PET-OMat-S+D3(BJ) (machine-learned potential) gives ordered In₀.₃₇₅Ga₀.₅Al₀.₁₂₅Se (P3m1, #156) a volume per atom of 26 Å³/atom.

PET-MAD-S 1.6+D3(BJ) (machine-learned potential) predicts that ordered Sc₀.₅In₀.₅N (Pna2₁, #33) has a volume per atom of 15 Å³/atom.